crystal & case & theory & remark & log10(ν / s⁻¹) of the reaction out of the adsorbed state at 250 °C & log k (base 10, k in s⁻¹) for the surface reaction from the adsorbed state at 250 °C \\
\hline
pristine TiN(100) & reaction RuCpEt(CO)2 → Ru(C5H5)Et(CO)* + CO* (RuCpEt(CO)2 = dicarbonyl(cyclopentadienyl)(ethyl)ruthenium), 1.16 nm² supercell, gas pressure 10 Pa & transition-state theory on r2SCAN+rVV10 & this method missed its lab check on sticking probabilities; with estimated vibrations & 13.6 & 2.8 \\